cubic Hf3ON3 [I-43m]
functional: r2SCAN meta-GGA
theoretical density: 10.71 g/cm3
decomposition energy (negative if stable): 107 meV per atom
cohesive energy of the solid: 7.39 eV atom⁻¹
electronic density of states at the Fermi level N(E_F): 0.22 per eV per atom

cubic K4Na12In4GeTe12 [I23]
functional: r2SCAN meta-GGA
theoretical density: 3.87 g/cm3
decomposition energy (negative if stable): 59 meV per atom
cohesive energy of the solid: 2.66 eV atom⁻¹

cubic Li8NiPd3Si4 [P-43m]
functional: r2SCAN meta-GGA
theoretical density: 4.53 g/cm3
decomposition energy (negative if stable): 25 meV per atom
cohesive energy of the solid: 3.51 eV atom⁻¹
electronic density of states at the Fermi level N(E_F): 0.35 per eV per atom

tetragonal Hf2Ir5Be2In [P4/mbm]
functional: r2SCAN meta-GGA
theoretical density: 16.57 g/cm3
decomposition energy (negative if stable): -5 meV per atom
cohesive energy of the solid: 6.66 eV atom⁻¹
electronic density of states at the Fermi level N(E_F): 0.28 per eV per atom

rhombohedral ZnAs2Cl2 [R-3m]
functional: r²SCAN+D4
theoretical density: 4.00 g/cm3
decomposition energy (negative if stable): 24 meV per atom

YAB (YAl3(BO3)4) [R32]
functional: r²SCAN+rVV10
theoretical density: 3.76 g/cm3
decomposition energy (negative if stable): -16 meV per atom
cohesive energy of the solid: 6.88 eV atom⁻¹
observed: density 3.72 g/cm³ (huntite type, single crystal)

cubic AgInSn [F-43m]
functional: r2SCAN meta-GGA
theoretical density: 7.67 g/cm3
cohesive energy of the solid: 2.83 eV atom⁻¹
electronic density of states at the Fermi level N(E_F): 0.384 per eV per atom

rhombohedral Sc2SbTe [R-3m]
functional: r²SCAN+rVV10
theoretical density: 5.59 g/cm3
decomposition energy (negative if stable): 34 meV per atom
cohesive energy of the solid: 4.68 eV atom⁻¹
electronic density of states at the Fermi level N(E_F): 0.52 per eV per atom

monoclinic KAgTa2Si4O14 [P2_1]
functional: r2SCAN meta-GGA
theoretical density: 4.64 g/cm3
decomposition energy (negative if stable): 14 meV per atom
cohesive energy of the solid: 6.37 eV atom⁻¹

tetragonal Li2PtH2 [I4/mmm]
functional: r2SCAN meta-GGA
theoretical density: 7.12 g/cm3
decomposition energy (negative if stable): -29 meV per atom
cohesive energy of the solid: 3.25 eV atom⁻¹
electronic density of states at the Fermi level N(E_F): 0.09 per eV per atom

Mg3Zn9As8 [I212121], no spin
functional: r²SCAN+rVV10
theoretical density: 5.04 g/cm3
cohesive energy of the solid: 2.59 eV atom⁻¹

TbAlB4 [Cmmm]
functional: r2SCAN meta-GGA
theoretical density: 6.19 g/cm3
decomposition energy (negative if stable): 16 meV per atom
electronic density of states at the Fermi level N(E_F): 0.11 per eV per atom